Calculated properties

gallium aluminum arsenide Ga7AlAs8 in No. 216, W dopant on a Ga site (WGa), ordered alloy, Wyckoff position 4a, coordinated by 4 As at an average distance of 2.46 Å | DFT-r2SCAN (remark: this charge state isn't settled) | distance from the W atom to its nearest neighbour, As (charge 0) 2.44 Å | displacement of the W atom from the lattice site (charge 0) 0.03 Å